Computed values

| compound | space group | method | calculated band gap [eV] |
|---|---|---|---|
| Ba2CaBi2 | P-3m1 | hybrid DFT (HSE06) | 0.44 |
| AgAsMgO4 | I-4, No. 82 | DFT (r2SCAN) | 2.19 |
| CsK2PbCl5 | Immm | hybrid DFT (HSE06) | 3.98 |
| Cl6CuPdTl | C2, No. 5 | r2SCAN+rVV10 | 0.42 |